{"formula": "monoclinic TiSnO4 (titanium tin oxide)", "sg": "P2/c, #13", "case": "1:1 superlattice", "xc": "PBEsol", "remark": "doubtful: two programs disagree under PBEsol", "n at 589 nm": 2.653}
{"formula": "tetragonal Ti4Mn3Rh intermetallic", "sg": "P4/mmm, #123", "xc": "PBEsol", "remark": "doubtful: two programs disagree under PBEsol", "n at 589 nm": 4.523, "extinction coefficient κ (λ = 589 nm)": 4.128}
{"formula": "orthorhombic LaGaTe2 (lanthanum gallium telluride)", "sg": "Pmn21, #31", "xc": "PBEsol", "remark": "doubtful", "n at 589 nm": 5.192}
{"formula": "tetragonal TaVPd intermetallic", "sg": "P4mm, #99", "case": "1:1 superlattice", "xc": "TASK", "remark": "doubtful", "n at 589 nm": 3.458}